Simulation summary

| formula | space group | system | functional | wire-grid extinction ratio at 248 nm [dB] | wire-grid transmittance at 248 nm [%] |
|---|---|---|---|---|---|
| monoclinic MnSiO₃ (manganese metasilicate) | C2/c | - | Meep, on r2SCAN+U with the gap of HSE06 | 0.2 | 98 |
| rhombohedral La₄Ni₂InB₆ | R3̄m | gap: HSE06, wavelength: 248, period: 100, width: 30, height: 150 | Meep, on PBEsol | 26.5 | 47 |
| monoclinic NiTeO₄ | P2₁/c | - | Meep, on r2SCAN+U with the gap of HSE06 | 10.4 | 67 |
| Ba5Pt2Au2 | Cmce | - | Meep, on r2SCAN | 18.7 | 42 |